Calculated properties

## GaAs (gallium monoarsenide), silicon incorporated on the arsenic sublattice complexed with an arsenic vacancy defect, charge -1, spin 1/2, about C1 symmetry, nucleus: As with 4 Ga at 2.44 to 2.48 Å, 2.48 Å from the atom with the most spin
PBEsol on HSE06 geometries results
remark: this charge is never the stable one; the isotropic part lacks core polarization; in a test radical the isotropic part was over 25% off the all-electron value
⁷⁵As isotropic hyperfine coupling constant a_iso: 105 MHz
axial hyperfine interaction parameter b for ⁷⁵As (where A∥ = a + 2b): 15.9 MHz